First-principles data

At the r2SCAN+rVV10 level, tetragonal La2TiAu4O2 in I4/mmm shows a largest atomic magnetic moment of 0.58 μ_B, a μ0M of 0.00 T, an unsigned degree of spin polarisation at EF of 0.00 % and an energy advantage of parallel spin alignment over the best alternative arrangement of -10 meV per magnetic atom.